compound	space group	functional	result
InGa2Sb3	P63mc	N12	VRH shear modulus G 25.42 GPa; Young's modulus (Voigt–Reuss–Hill average) 64.27 GPa; elastic stiffness constant C11 80.57 GPa; elastic stiffness constant C12 30.21 GPa; elastic stiffness constant C13 22.61 GPa; elastic stiffness constant C33 97.49 GPa
LaY2In	P4/mmm, #123	PET-MAD-S 1.6 (machine-learned potential)	VRH shear modulus G 17.64 GPa; Young's modulus (Voigt–Reuss–Hill average) 46.28 GPa; elastic stiffness constant C11 59.21 GPa; elastic stiffness constant C12 25.62 GPa; elastic stiffness constant C13 38.18 GPa; elastic stiffness constant C33 46.92 GPa
LiAgCaPbBr6	R3	DFT-PBEsol	VRH shear modulus G 7.45 GPa; Young's modulus (Voigt–Reuss–Hill average) 20.46 GPa; elastic stiffness constant C11 36.62 GPa; elastic stiffness constant C12 22.94 GPa; elastic stiffness constant C13 22.05 GPa; elastic stiffness constant C33 34.86 GPa
MgCdSSe	Pmm2, #25	PET-OMAD-S (machine-learned potential)	VRH shear modulus G 14.94 GPa; Young's modulus (Voigt–Reuss–Hill average) 40.96 GPa; ν_H 0.371; longitudinal sound velocity v_l (polycrystalline) 4.236 km s⁻¹; aggregate shear-wave velocity V_S 1.917 km s⁻¹; Θ_D (elastic) 219.2 K
Ca4PCl5	C2/m	DFT-PBEsol	VRH shear modulus G 13.89 GPa; Young's modulus (Voigt–Reuss–Hill average) 34.73 GPa; ν_H 0.250; longitudinal sound velocity v_l (polycrystalline) 4.269 km s⁻¹; aggregate shear-wave velocity V_S 2.464 km s⁻¹
AlB5Sb5As	Pm, #6	PET-OMat-S (machine-learned potential)	VRH shear modulus G 65.47 GPa; Young's modulus (Voigt–Reuss–Hill average) 157.3 GPa; ν_H 0.201; empirically estimated Vickers hardness 9.886 GPa; longitudinal sound velocity v_l (polycrystalline) 5.653 km s⁻¹; aggregate shear-wave velocity V_S 3.458 km s⁻¹
Ti4AsSbBi2	P2/m, #10	PET-MAD-S 1.6 (machine-learned potential)	VRH shear modulus G 39.71 GPa; Young's modulus (Voigt–Reuss–Hill average) 103.2 GPa; ν_H 0.300; longitudinal sound velocity v_l (polycrystalline) 4.206 km s⁻¹; aggregate shear-wave velocity V_S 2.249 km s⁻¹; Θ_D (elastic) 269.8 K
Ti3VCN	Imm2, #44	MACE-MPA-0 (machine-learned potential)	VRH shear modulus G 92.88 GPa; Young's modulus (Voigt–Reuss–Hill average) 236.7 GPa; ν_H 0.274; longitudinal sound velocity v_l (polycrystalline) 7.826 km s⁻¹; aggregate shear-wave velocity V_S 4.365 km s⁻¹; Θ_D (elastic) 623.1 K